Simulation summary

Within HSE06 on r2SCAN geometries, a Ga atom (bonded to 4 O; 3.15 Å from the defect) at interstitial H (charge -1; as a hydroxyl; nearest metals Zn at 2.4 Å, Zn at 2.5 Å, In at 2.7 Å, In at 2.8 Å and Ga at 3.2 Å) in a-InGaZnO₄ model prepared by cooling at 270 K/ps (remark: such values missed their lab check; a learned potential made the glass; metals trap two of the electrons, and in HSE06 such forms are almost never as stable as charge +1) is found to have a ⁷¹Ga quadrupole coupling C_Q (eQV_zz/h) of 16.3 MHz. Within HSE06 on r2SCAN geometries, a Ga atom (bonded to 5 O at 1.86 to 2.04 Å) in amorphous Ga-Zn oxide (Ga:Zn = 2:1) (defect-free, quenched sample 1) (remark: such values missed their lab check; a learned potential made the glass) is found to have a ⁷¹Ga quadrupole coupling C_Q (eQV_zz/h) of -11.6 MHz. A Ga atom (with a share of the trapped electrons; neighbours O at 1.90, 1.95 and 2.06 Å; nearest metal Ga at 2.63 Å; 1.64 Å from the defect) at an O vacancy (charge 0; the missing O was bonded to 2 Ga; nearest metals Ga at 1.3 Å, Ga at 1.6 Å, Ga at 3.0 Å, Ga at 3.5 Å and Ga at 3.7 Å) in amorphous Ga2O3 was studied in LAK on r2SCAN geometries (remark: such values missed their lab check; a learned potential made the glass; includes a lasting rearrangement of the glass), where its ⁷¹Ga quadrupole coupling C_Q (eQV_zz/h) equals 28.3 MHz and its electric-field-gradient (EFG) asymmetry η equals 0.87. A Ga atom (bonded to 5 O at 1.86 to 2.21 Å) in amorphous In-Ga-Zn oxide (In:Ga:Zn = 1:3:2) (defect-free, quenched sample 3) was studied in HSE06 on r2SCAN geometries (remark: such values missed their lab check; a learned potential made the glass), where its ⁷¹Ga quadrupole coupling C_Q (eQV_zz/h) equals 14.1 MHz. A Ga atom (bonded to 4 O; 3.11 Å from the defect) at interstitial H (charge -1; as H on metal; nearest metals Ga at 1.7 Å, In at 2.0 Å, Ga at 3.1 Å, Ga at 3.2 Å and Ga at 3.2 Å) in a-In-Ga-O (cation ratio In:Ga = 1:5) was studied in LAK on r2SCAN geometries (remark: such values missed their lab check; a learned potential made the glass; usually not the lowest form at this charge; includes a lasting rearrangement of the glass), where its ⁷¹Ga quadrupole coupling C_Q (eQV_zz/h) equals 19.2 MHz. A Ga atom (bonded to 4 O; 3.97 Å from the defect) at an O vacancy (charge 0; the missing O was bonded to 3 In and 1 Ga; nearest metals Ga at 1.6 Å, In at 1.9 Å, In at 2.4 Å, In at 2.5 Å and In at 3.7 Å) in a-In-Ga-O (cation ratio In:Ga = 3:1) was studied in r²SCAN (remark: such values missed their lab check; a learned potential made the glass), where its ⁷¹Ga quadrupole coupling C_Q (eQV_zz/h) equals 29.0 MHz and its electric-field-gradient (EFG) asymmetry η equals 0.86. A Ga atom (bonded to 5 O; 3.98 Å from the defect) at interstitial H (charge +1; as a hydroxyl; nearest metals Zn at 2.5 Å, Zn at 2.6 Å, Ga at 2.7 Å, In at 2.7 Å and In at 2.9 Å) in amorphous In-Ga-Zn-O (In:Ga:Zn = 2:2:1) was studied in r²SCAN (remark: such values missed their lab check; a learned potential made the glass), where its ⁷¹Ga quadrupole coupling C_Q (eQV_zz/h) equals -16.9 MHz and its electric-field-gradient (EFG) asymmetry η equals 0.71. A Ga atom (bonded to 5 O; 3.12 Å from the defect) at interstitial H (charge -1; as H on metal; nearest metals In at 1.8 Å, Ga at 2.7 Å, In at 2.8 Å, Ga at 2.9 Å and Ga at 3.1 Å) in amorphous In-Ga oxide (In:Ga = 1:1) was studied in r²SCAN (remark: such values missed their lab check; a learned potential made the glass; usually not the lowest form at this charge; the sign means little, as η is near 1), where its ⁷¹Ga quadrupole coupling C_Q (eQV_zz/h) equals 13.1 MHz and its electric-field-gradient (EFG) asymmetry η equals 0.95.